Compound & Symmetry & System & Theory & Result \\
\hline
AgCdY$_2$ & P4/mmm, no. 123 & - & DFT-LDA & DOS within ~0.2 eV of E$_F$ 1.009 states/eV per atom; mean Fermi velocity ⟨v$_F$⟩ 2.791 10⁵ m/s \\
WNbPt2 & Cmmm & - & optB86b-vdW+SOC & DOS within ~0.2 eV of E$_F$ 0.763 states/eV per atom \\
CrMoRu$_6$ & P$\bar{6}$m2, no. 187 & +1% strain applied along the [11$\bar{2}$0] axis & r2SCAN meta-GGA & DOS within ~0.2 eV of E$_F$ 1.045 states/eV per atom; energy relative to the unstrained structure 1.807 meV/atom; uniaxial stress (tension positive) 4.141 GPa \\
AuIr$_5$ & Cmmm, no. 65 & - & DFT-LDA & DOS within ~0.2 eV of E$_F$ 1.301 states/eV per atom \\
In4AlN3As2 & Cm & +2% uniaxial strain along [010] & r2SCAN meta-GGA & DOS within ~0.2 eV of E$_F$ 0.051 states/eV per atom; energy relative to the unstrained structure 2.375 meV/atom; uniaxial stress (tension positive) 2.120 GPa \\
MnP-type PW & Pnma, no. 62 & +1.5% strain applied along the [010] axis & GGA-PBEsol & DOS within ~0.2 eV of E$_F$ 0.396 states/eV per atom; energy relative to the unstrained structure 2.536 meV/atom; uniaxial stress (tension positive) 3.814 GPa \\
AlCuRu$_2$ & P4/mmm, no. 123 & - & rSCAN & DOS within ~0.2 eV of E$_F$ 0.787 states/eV per atom \\
Ag$_5$AuLa$_4$ & Amm2, no. 38 & - & GGA-PBEsol & DOS within ~0.2 eV of E$_F$ 0.850 states/eV per atom; G$_{Hill}$ 17.56 GPa; Young's modulus E in the Hill approximation 47.79 GPa; polycrystalline Poisson's ratio ν (Hill average) 0.361; longitudinal sound velocity v$_l$ (polycrystalline) 3.059 km/s; S-wave velocity of the polycrystalline material 1.427 km/s \\